With r²SCAN, we obtain for the HfZr2WC4(10-12) surface (P6_3/mmc) (remark: perhaps lowered by a distortion) a surface energy of 2.73 J/m^2.
With r²SCAN, we obtain for the ordered In0.2Al0.8N(100) surface (P2_1) a surface energy of 2.30 J/m^2.
Calculations on the CuScW2O8(22-1) surface (C2/c) with r²SCAN yield a surface energy of 0.80 J/m^2.
With r²SCAN, we obtain for the ScFe3Si2(21-31) surface (P6/mmm) a surface energy of 2.17 J/m^2.
With r²SCAN+rVV10, we obtain for the (010) surface of InGa3S5 (P1) (remark: may be polar) a surface energy of 0.55 J/m^2.
With r²SCAN, we obtain for the Sr2NF(0001) surface (R-3m) a surface energy of 0.57 J/m^2.
Calculations on the ZnTaReON3(001) surface (P-4m2) with r²SCAN yield a surface energy of 1.67 J/m^2.
With r²SCAN, we obtain for the β-PdZn(101) surface (P4/mmm) a surface energy of 1.34 J/m^2.
With r²SCAN+rVV10, we obtain for the CuBSe2(110) surface (P-4m2) a surface energy of 0.41 J/m^2.
With r²SCAN+rVV10, we obtain for the Bi2ThO4Te(001) surface (P4/mmm) a surface energy of 0.66 J/m^2.
With r²SCAN, we obtain for the PrPtGa2(010) surface (Cmcm) a surface energy of 1.06 J/m^2.
Calculations on the CsRbCd2Cl6(101) surface (Pmn2_1) with r²SCAN+rVV10 yield a surface energy of 0.40 J/m^2.
With r²SCAN+rVV10, we obtain for the (100) surface of KSr4GaAs2Te3 (P42/m) a surface energy of 0.51 J/m^2.
With r²SCAN+rVV10, we obtain for the CaY3MgInSe8(010) surface (Pmc2_1) a surface energy of 0.74 J/m^2.
With r²SCAN, we obtain for the (151) surface of Sm3Si2B12 (Cmmm) a surface energy of 1.14 J/m^2.
Calculations on the ordered Ba0.5Ca0.5H2(001) surface (Pnma) with r²SCAN (remark: perhaps lowered by a distortion) yield a surface energy of 0.39 J/m^2.